First-principles data

We ran r2SCAN meta-GGA on Ti4MoGe3 [I4/mcm] and found that its ΔEf is -0.66 eV atom⁻¹.
We ran r2SCAN meta-GGA on ZrTh₃Sr₄N₈ [#166] and found that its magnitude of the Zr quadrupole coupling constant is 13.5 MHz and its highest ν_NQR(Zr) is 4.05 MHz.